- FeAsO4·H2O (space group C2/c, monoclinic), element: Li: r2SCAN+U mean lithium binding energy at interstitial sites 2.90 eV, average lithium insertion voltage 2.90 V, ΔV/V0 on Li insertion 4.0 %, lithium uptake in atoms per formula unit 0.5, decomposition energy after filling with lithium (negative if stable) 29 meV/atom
- V2O5 (vanadium pentoxide) (space group P4/n, tetragonal), element: Li: hybrid DFT (HSE06) mean lithium binding energy at interstitial sites 3.33 eV, average lithium insertion voltage 3.33 V, ΔV/V0 on Li insertion 9.7 %, decomposition energy after filling with lithium (negative if stable) 42 meV/atom, calculated bandgap of the Li-filled structure 3.22 eV
- MoNa2O6Ti (space group C2, monoclinic), element: Li: DFT (r2SCAN) mean lithium binding energy at interstitial sites 2.20 eV, average lithium insertion voltage 2.20 V, ΔV/V0 on Li insertion 0.0 %, decomposition energy after filling with lithium (negative if stable) 83 meV/atom
- NiV2O6 (nickel metavanadate) (space group C2/m, monoclinic), element: Li: r2SCAN+U mean lithium binding energy at interstitial sites 2.95 eV, average lithium insertion voltage 2.95 V, ΔV/V0 on Li insertion -14.8 %, decomposition energy after filling with lithium (negative if stable) 27 meV/atom
- NiRe2O8 (nickel perrhenate) (space group P-3m1, trigonal), element: Li: r2SCAN+U mean lithium binding energy at interstitial sites 1.99 eV, average lithium insertion voltage 1.99 V, ΔV/V0 on Li insertion -11.6 %, lithium uptake in atoms per formula unit 2, decomposition energy after filling with lithium (negative if stable) 124 meV/atom
- AsFeO3 (space group C2/m, monoclinic), element: Li: r2SCAN+U mean lithium binding energy at interstitial sites 2.84 eV, average lithium insertion voltage 2.84 V, ΔV/V0 on Li insertion -14.7 %, lithium uptake in atoms per formula unit 1, decomposition energy after filling with lithium (negative if stable) 45 meV/atom
- WO3 (tungsten trioxide) (space group Pbcm, orthorhombic), element: Li: hybrid DFT (HSE06) mean lithium binding energy at interstitial sites 2.11 eV, average lithium insertion voltage 2.11 V, ΔV/V0 on Li insertion -1.7 %, decomposition energy after filling with lithium (negative if stable) 8 meV/atom, calculated bandgap of the Li-filled structure 0.00 eV
- O5TaV (space group Pnma, orthorhombic), element: Li: r2SCAN+U mean lithium binding energy at interstitial sites 2.14 eV, average lithium insertion voltage 2.14 V, ΔV/V0 on Li insertion -1.8 %, lithium uptake in atoms per formula unit 1, decomposition energy after filling with lithium (negative if stable) 112 meV/atom